Simulation summary

GGA-PBE predicts that a (111)-oriented surface of Cu3Au-type PtNi<sub>3</sub> (film 6.3 angstroms in thickness) has a largest spin moment on one atom of 0.856 μB.
GGA-PBEsol predicts that Eu<sub>4</sub>Se<sub>3</sub>S [Pm-3m] has a largest spin moment on one atom of 6.561 μB and an energy of mixing from EuS and EuSe in the Fm-3m structure of 13.52 meV/atom.
WC gives Sb substituting for S in wurtzite CdS [P63mc] (1 in 18) a largest spin moment on one atom of 0.410 μB.
GGA-PBEsol predicts that the (100) surface of CaRuO3 [Pnma] (8.3 Å film) (remark: doubtful) has a largest spin moment on one atom of 0.874 μB.